Simulation summary

formula	space group	method	remark	formation energy from the elements [eV atom⁻¹]
Nb3MoS3Se2Te3	Pm	rev-vdW-DF2	-	-0.76
Sr4HfZrTi2O12	Pmm2	PBE	doubtful: it includes the strain energy of another functional's geometry	-3.41